Simulation summary

When gaseous SiOBr2 (name: dibromooxosilicon) is calculated with binary-encounter-Bethe (BEB) theory on Hartree-Fock orbitals with an ωB97M-V threshold (remark: not checked against measurements), the k$_{iz}$ (Maxwellian, T$_{e}$ = 2 eV) is 1.7e-16 m³/s, the k$_{iz}$ (Maxwellian, T$_{e}$ = 3 eV) is 1.7e-15 m³/s, the k$_{iz}$ (Maxwellian, T$_{e}$ = 5 eV) is 1.3e-14 m³/s and the k$_{iz}$ (Maxwellian, T$_{e}$ = 10 eV) is 7.4e-14 m³/s.
We ran binary-encounter-Bethe (BEB) theory on Hartree-Fock orbitals with an ωB97M-V threshold on gaseous PF3 (name: phosphorus trifluoride) (remark: not checked against measurements) and found that its k$_{iz}$ (Maxwellian, T$_{e}$ = 2 eV) is 2.7e-17 m³/s, its k$_{iz}$ (Maxwellian, T$_{e}$ = 3 eV) is 3e-16 m³/s, its k$_{iz}$ (Maxwellian, T$_{e}$ = 5 eV) is 2.8e-15 m³/s and its k$_{iz}$ (Maxwellian, T$_{e}$ = 10 eV) is 2.1e-14 m³/s.
When gaseous SiH3(OSiMe3) (name: (trimethylsiloxy)silane) is calculated with binary-encounter-Bethe (BEB) theory on Hartree-Fock orbitals with an ωB97M-V threshold (remark: not checked against measurements), the k$_{iz}$ (Maxwellian, T$_{e}$ = 2 eV) is 2.9e-16 m³/s, the k$_{iz}$ (Maxwellian, T$_{e}$ = 3 eV) is 2.7e-15 m³/s, the k$_{iz}$ (Maxwellian, T$_{e}$ = 5 eV) is 2e-14 m³/s and the k$_{iz}$ (Maxwellian, T$_{e}$ = 10 eV) is 1.1e-13 m³/s.
We ran binary-encounter-Bethe (BEB) theory on Hartree-Fock orbitals with an ωB97M-V threshold on gaseous EtNH2 (name: ethylamine) (remark: not checked against measurements) and found that its k$_{iz}$ (Maxwellian, T$_{e}$ = 2 eV) is 1.7e-16 m³/s, its k$_{iz}$ (Maxwellian, T$_{e}$ = 3 eV) is 1.4e-15 m³/s, its k$_{iz}$ (Maxwellian, T$_{e}$ = 5 eV) is 9.3e-15 m³/s and its k$_{iz}$ (Maxwellian, T$_{e}$ = 10 eV) is 5.2e-14 m³/s.
When gaseous Ir(EtCp)(CO)2 (name: dicarbonyl(ethylcyclopentadienyl)iridium) is calculated with binary-encounter-Bethe (BEB) theory on Hartree-Fock orbitals with an ωB97M-V threshold (remark: not checked against measurements; Hartree-Fock's electronic state may differ from DFT's), the k$_{iz}$ (Maxwellian, T$_{e}$ = 2 eV) is 9.2e-16 m³/s, the k$_{iz}$ (Maxwellian, T$_{e}$ = 3 eV) is 5.8e-15 m³/s, the k$_{iz}$ (Maxwellian, T$_{e}$ = 5 eV) is 3.3e-14 m³/s and the k$_{iz}$ (Maxwellian, T$_{e}$ = 10 eV) is 1.7e-13 m³/s.
We ran binary-encounter-Bethe (BEB) theory on Hartree-Fock orbitals with an ωB97M-V threshold on gaseous iPr (name: isopropyl radical) (remark: not checked against measurements) and found that its k$_{iz}$ (Maxwellian, T$_{e}$ = 2 eV) is 3.3e-16 m³/s, its k$_{iz}$ (Maxwellian, T$_{e}$ = 3 eV) is 2e-15 m³/s, its k$_{iz}$ (Maxwellian, T$_{e}$ = 5 eV) is 1.1e-14 m³/s and its k$_{iz}$ (Maxwellian, T$_{e}$ = 10 eV) is 5.7e-14 m³/s.
We ran binary-encounter-Bethe (BEB) theory on Hartree-Fock orbitals with an ωB97M-V threshold on gaseous Ru(allyl)2(CO)2 (name: bis(allyl)dicarbonylruthenium) (remark: not checked against measurements; Hartree-Fock's electronic state may differ from DFT's) and found that its k$_{iz}$ (Maxwellian, T$_{e}$ = 2 eV) is 7.5e-16 m³/s, its k$_{iz}$ (Maxwellian, T$_{e}$ = 3 eV) is 5.2e-15 m³/s, its k$_{iz}$ (Maxwellian, T$_{e}$ = 5 eV) is 3.1e-14 m³/s and its k$_{iz}$ (Maxwellian, T$_{e}$ = 10 eV) is 1.6e-13 m³/s.
When gaseous BH2(PH3) (name: dihydrido(phosphine)boron) is calculated with binary-encounter-Bethe (BEB) theory on Hartree-Fock orbitals with an ωB97M-V threshold (remark: not checked against measurements), the k$_{iz}$ (Maxwellian, T$_{e}$ = 2 eV) is 7.6e-16 m³/s, the k$_{iz}$ (Maxwellian, T$_{e}$ = 3 eV) is 3.6e-15 m³/s, the k$_{iz}$ (Maxwellian, T$_{e}$ = 5 eV) is 1.6e-14 m³/s and the k$_{iz}$ (Maxwellian, T$_{e}$ = 10 eV) is 6.6e-14 m³/s.
We ran binary-encounter-Bethe (BEB) theory on Hartree-Fock orbitals with an ωB97M-V threshold on gaseous SiMe2I2 (name: diiododimethylsilane) (remark: not checked against measurements) and found that its k$_{iz}$ (Maxwellian, T$_{e}$ = 2 eV) is 8e-16 m³/s, its k$_{iz}$ (Maxwellian, T$_{e}$ = 3 eV) is 5.9e-15 m³/s, its k$_{iz}$ (Maxwellian, T$_{e}$ = 5 eV) is 3.4e-14 m³/s and its k$_{iz}$ (Maxwellian, T$_{e}$ = 10 eV) is 1.6e-13 m³/s.
We ran binary-encounter-Bethe (BEB) theory on Hartree-Fock orbitals with an ωB97M-V threshold on gaseous Sn(OH)(dmamp) (name: (1-dimethylamino-2-methyl-2-propoxo)(hydroxo)tin) (remark: not checked against measurements) and found that its k$_{iz}$ (Maxwellian, T$_{e}$ = 2 eV) is 6.5e-16 m³/s, its k$_{iz}$ (Maxwellian, T$_{e}$ = 3 eV) is 4.7e-15 m³/s, its k$_{iz}$ (Maxwellian, T$_{e}$ = 5 eV) is 3e-14 m³/s and its k$_{iz}$ (Maxwellian, T$_{e}$ = 10 eV) is 1.6e-13 m³/s.
We ran binary-encounter-Bethe (BEB) theory on Hartree-Fock orbitals with an ωB97M-V threshold on gaseous W(CO)2(NH3) (name: amminedicarbonyltungsten) (remark: not checked against measurements; Hartree-Fock's electronic state may differ from DFT's) and found that its k$_{iz}$ (Maxwellian, T$_{e}$ = 2 eV) is 1.7e-15 m³/s, its k$_{iz}$ (Maxwellian, T$_{e}$ = 3 eV) is 7.9e-15 m³/s, its k$_{iz}$ (Maxwellian, T$_{e}$ = 5 eV) is 3.3e-14 m³/s and its k$_{iz}$ (Maxwellian, T$_{e}$ = 10 eV) is 1.3e-13 m³/s.
We ran binary-encounter-Bethe (BEB) theory on Hartree-Fock orbitals with an ωB97M-V threshold on gaseous ZrHF2 (name: difluorohydridozirconium) (remark: not checked against measurements; Hartree-Fock's electronic state may differ from DFT's) and found that its k$_{iz}$ (Maxwellian, T$_{e}$ = 2 eV) is 2.8e-16 m³/s, its k$_{iz}$ (Maxwellian, T$_{e}$ = 3 eV) is 1.7e-15 m³/s, its k$_{iz}$ (Maxwellian, T$_{e}$ = 5 eV) is 9e-15 m³/s and its k$_{iz}$ (Maxwellian, T$_{e}$ = 10 eV) is 4.3e-14 m³/s.